MnZrF₆·5H₂O (C2, monoclinic) / r2SCAN+U+rVV10 / ΔEf -1.99 eV atom⁻¹
Ca2 Eu1 F8 Na1 (I4/mmm, tetragonal) / r²SCAN / ΔEf -3.96 eV atom⁻¹
Am1 Fr2 O3 (Cmc2₁, orthorhombic) / r²SCAN / ΔEf -2.14 eV atom⁻¹
Ni1 Rh2 Sc3 Sn3 (P6̄2m, hexagonal) / r²SCAN / ΔEf -0.84 eV atom⁻¹
Ba1 In2 Rh2 (P4/nmm, tetragonal) / r²SCAN / ΔEf -0.50 eV atom⁻¹
Rh3 Ru2 (C2/m, monoclinic) / r²SCAN / ΔEf 0.04 eV atom⁻¹
Mn2 S4 Sn1 (Imma, orthorhombic) / r²SCAN / ΔEf -0.84 eV atom⁻¹
C3 Dy2 O9 (I2₁3, cubic) / r²SCAN / ΔEf -2.45 eV atom⁻¹
Ag1 Al2 Ca2 (C2/m, monoclinic) / r²SCAN / ΔEf -0.28 eV atom⁻¹
Ge3 Ni4 Sc2 Zn1 (P4̄m2, tetragonal) / r²SCAN / ΔEf -0.56 eV atom⁻¹
Ba3Ag2Bi4 (C2/m) / r2SCAN+rVV10 / ΔEf -0.73 eV atom⁻¹
Cu1 Nb1 Pd6 (P4/mmm, tetragonal) / r²SCAN / ΔEf -0.30 eV atom⁻¹
Au1 La5 Pt4 (Immm, orthorhombic) / r²SCAN / ΔEf -1.17 eV atom⁻¹
Ag3 Bi4 Mg1 Sr2 (P4̄m2, tetragonal) / r2SCAN+rVV10 / ΔEf -0.44 eV atom⁻¹
Ti2O2(PO4) (C2/m) / r2SCAN+U / ΔEf -2.85 eV atom⁻¹
At2 Eu2 Se1 (R3̄m, rhombohedral) / r2SCAN+rVV10 / ΔEf -1.87 eV atom⁻¹
Au6 Hf1 Sc1 (C2/m, monoclinic) / r²SCAN / ΔEf -0.55 eV atom⁻¹
VFe4Pt5 (P4/mmm) / r²SCAN / ΔEf -0.40 eV atom⁻¹
C36 ScFe2 (P63/mmc) / r²SCAN / ΔEf -0.16 eV atom⁻¹
Ir1 Pd5 Se12 (C2/m, monoclinic) / r2SCAN+rVV10 / ΔEf -0.32 eV atom⁻¹
P1 S1 Zr2 (R3m, rhombohedral) / r²SCAN / ΔEf -1.61 eV atom⁻¹
Pu1 Rb1 Te3 Zn1 (Cmcm, orthorhombic) / r2SCAN+rVV10 / ΔEf -1.15 eV atom⁻¹
Al1 Ge7 Sc4 (I4̄m2, tetragonal) / r²SCAN / ΔEf -0.56 eV atom⁻¹
Si6 Ti1 V2 (C222, orthorhombic) / r²SCAN / ΔEf -0.48 eV atom⁻¹
K2 Np3 O12 Sc1 (R3̄m, rhombohedral) / r²SCAN / ΔEf -2.88 eV atom⁻¹
K3ErSi3O8(OH)2 (Pnma) / r²SCAN / ΔEf -2.70 eV atom⁻¹
CsNiOs2O8 (P-1) / r2SCAN+U / ΔEf -1.26 eV atom⁻¹
Cu2 Mo1 O4 (Fd3̄m, cubic) / r²SCAN / ΔEf -1.31 eV atom⁻¹
Bi2 Cs3 K2 Rb1 (P3m1, trigonal) / r2SCAN+rVV10 / ΔEf -0.52 eV atom⁻¹
Rb4SiTe4 (P42/nmc) / r2SCAN+rVV10 / ΔEf -0.98 eV atom⁻¹
TlF4 (C2/m) / r2SCAN+rVV10 / ΔEf -1.54 eV atom⁻¹
S1 Sc1 Zr1 (P4/nmm, tetragonal) / r²SCAN / ΔEf -1.33 eV atom⁻¹